First-principles data

| Crystal | Case | Functional | Remark | Core-level O 1s binding-energy shift (relative to O bonded to 2 H in gaseous H2O) [eV] |
|---|---|---|---|---|
| α-cristobalite SiO2(101) with 4.9 single silanols per nm² | O atom (in C6H15HfO3; bonded to H and Hf; accepting an H bond from O) of the adsorbed product of the step O-Hf(OiPr)3* + H2O → O-Hf(OH)(OiPr)2* + iPrOH (earlier: Hf(OiPr)4 monomer binds at O-H and loses OiPr as iPrOH), coverage 0.61 per nm² | PBEsol ΔSCF on r²SCAN+rVV10 geometries | not checked against measurements; the product may have lower forms | -2.26 |